DFT results

| crystal | space group | functional | result |
|---|---|---|---|
| Rh$_5$Y$_3$Si$_2$ | P4/mbm, no. 127 | r2SCAN | interband imaginary permittivity ε″ at 0.5 eV 76; interband imaginary permittivity ε″ at 0.75 eV 47; interband imaginary permittivity ε″ at 1 eV 28; interband imaginary permittivity ε″ at 1.25 eV 21; interband imaginary permittivity ε″ at 1.5 eV 17; interband imaginary permittivity ε″ at 2 eV 13 |
| Ca3Ag3Au2 | P-62m | r2SCAN | interband imaginary permittivity ε″ at 3 eV 4.4; interband imaginary permittivity ε″ at 5 eV 3.5 |
| SmAuAs2 | Pnma | r2SCAN | interband imaginary permittivity ε″ at 3 eV 17; interband imaginary permittivity ε″ at 5 eV 9.0 |
| SnPtLa | P$\bar{6}$2m, no. 189 | r2SCAN | interband imaginary permittivity ε″ at 3 eV 16; interband imaginary permittivity ε″ at 5 eV 9.5 |
| CuAuZn2 | Pmmn | r2SCAN | interband imaginary permittivity ε″ at 3 eV 12; interband imaginary permittivity ε″ at 5 eV 4.3 |
| In$_2$Ni$_3$S$_2$ | R$\bar{3}$m, no. 166 | r2SCAN | interband imaginary permittivity ε″ at 0.5 eV 65; interband imaginary permittivity ε″ at 0.75 eV 20; interband imaginary permittivity ε″ at 1 eV 13; interband imaginary permittivity ε″ at 1.25 eV 9.5; interband imaginary permittivity ε″ at 1.5 eV 9.5; interband imaginary permittivity ε″ at 2 eV 13 |
| Fe9ZnSi2 | I4/mmm | r2SCAN | interband imaginary permittivity ε″ at 0.5 eV 59; interband imaginary permittivity ε″ at 0.75 eV 34; interband imaginary permittivity ε″ at 1 eV 22; interband imaginary permittivity ε″ at 1.25 eV 20; interband imaginary permittivity ε″ at 1.5 eV 19; interband imaginary permittivity ε″ at 2 eV 24 |
| BiAu$_2$Ca | Fm$\bar{3}$m, no. 225 | r2SCAN | interband imaginary permittivity ε″ at 3 eV 7.5; interband imaginary permittivity ε″ at 5 eV 6.7 |
| BaNiAs2 | Cmcm | r2SCAN | interband imaginary permittivity ε″ at 0.5 eV 42; interband imaginary permittivity ε″ at 0.75 eV 34; interband imaginary permittivity ε″ at 1 eV 23; interband imaginary permittivity ε″ at 1.25 eV 18; interband imaginary permittivity ε″ at 1.5 eV 16; interband imaginary permittivity ε″ at 2 eV 13 |
| Al$_3$Cu$_8$Y$_3$ | Immm, no. 71 | r2SCAN | interband imaginary permittivity ε″ at 0.5 eV 105; interband imaginary permittivity ε″ at 0.75 eV 69; interband imaginary permittivity ε″ at 1 eV 49; interband imaginary permittivity ε″ at 1.25 eV 38; interband imaginary permittivity ε″ at 1.5 eV 28; interband imaginary permittivity ε″ at 2 eV 14 |
| SnZn$_2$PdSr | Imm2, no. 44 | r2SCAN | interband imaginary permittivity ε″ at 3 eV 7.0; interband imaginary permittivity ε″ at 5 eV 5.6 |
| AgCoY$_2$C | P4/mmm, no. 123 | r2SCAN | interband imaginary permittivity ε″ at 0.5 eV 50; interband imaginary permittivity ε″ at 0.75 eV 28; interband imaginary permittivity ε″ at 1 eV 20; interband imaginary permittivity ε″ at 1.25 eV 18; interband imaginary permittivity ε″ at 1.5 eV 15; interband imaginary permittivity ε″ at 2 eV 13 |